Formula	System	Functional	Result
one Ca atom on free-standing monolayer 1T-PtSe2 with one Se vacancy in the upper face	where it lands from below	r2SCAN+rVV10	Bader partial charge of calcium 1.47 e; μ_Ca (Hirshfeld) 0.00 μB; N↑ − N↓ 0.0 μB; minimum Ca–Se distance 2.72 angstrom; minimum Ca–Pt distance 2.83 angstrom
one Ca atom on free-standing monolayer 1H-WSe2 with a vacancy of one W and three of its Se neighbours (cut from the upper face)	where it lands from above	r2SCAN+rVV10	Bader partial charge of calcium 1.40 e; μ_Ca (Hirshfeld) 0.00 μB; N↑ − N↓ 0.0 μB; minimum Ca–Se distance 2.70 angstrom; minimum Ca–W distance 3.14 angstrom